First-principles data

At the SevenNet-l3i5 (machine-learned potential) level, SnTaNbO6 (Cm) shows a formation energy per atom of -2.4 eV/atom.